Simulation summary

## monoclinic InAlGaSb3 (space group Cm, #8)
PBE results
E_f: -0.13 eV/atom

## tetragonal In2GaAs2Sb (space group I4mm, #107)
PBE results
E_f: 0.05 eV/atom